Compound	System	Method	Remark	Log10 of the prefactor of the reaction from the adsorbed state in s⁻¹ (250 °C)	Log10 of the rate constant of the reaction from the adsorbed state in s⁻¹ (250 °C)
amorphous HfO2 film surface with an areal OH density of 6.7/nm²	reaction Ge2H6 → Ge2H5* + H* (with the H going to the surface's O), 1.19 nm² cell, gas at 10 Pa	transition-state theory on r2SCAN+rVV10	this method missed its lab check on sticking probabilities; one patch of a glass that a learned potential made; other bonds change too; with estimated vibrations	11.6	5.3